Simulation summary

GaInO4Zn (R3m), Gd replacing Ga (Gd_Ga), ordered model, neutral, 1e20 defects/cm³, averaged over directions
functional: HSE06 (partly with r²SCAN force constants) + T-matrix and Boltzmann transport
remark: the same calculation in r2SCAN missed its lab check; the real, disordered material conducts heat much less well; probably a little high, from the phonon mesh
loss of lattice thermal conductivity (LTC) at room temperature: 20 %
1/κ_defective − 1/κ_pristine at room temperature: 9.9 m K/kW